According to VASP (PBE), Ag on Pd(100) at +2% strain, at 290 K and 0.5 ML/s has a step-descent barrier of 0.491 eV, a log10 of the number of islands per cm² of 12.96, a relative exposed seed area (1 ML deposited) of 17.8 % and an atoms entering the seed layer via the exchange mechanism of 0.0 %.

At the DFT-PBE level, a homoepitaxial Al(100) film grown at 230 K and 100 ML/s shows a step-descent barrier of 0.416 eV.

According to VASP (PBE), Cu on Pd(100), at 310 K and 0.05 ML/s has a step-descent barrier of 0.515 eV, a log10 of the number of islands per cm² of 13.25, a relative exposed seed area (1 ML deposited) of 5.96 % and an atoms entering the seed layer via the exchange mechanism of 0.0 %.

According to VASP (PBE), Au/Pd(100) grown at −2% strain, 300 K and 0.01 ML s⁻¹ has a step-descent barrier of 0.488 eV, a log10 of the number of islands per cm² of 12.47, a relative exposed seed area (1 ML deposited) of 3.53 % and an atoms entering the seed layer via the exchange mechanism of 0.0 %.